First-principles data

formula  space group  case  method  surface energy of the most stable (100) termination in the Al-rich limit [J/m^2]  WF of the (100) termination with the lowest surface energy at the Al-rich chemical potential limit [eV]
L12 zirconium trialuminide  #221  face: (1 0 0), rich: Al  r2SCAN  1.19  4.57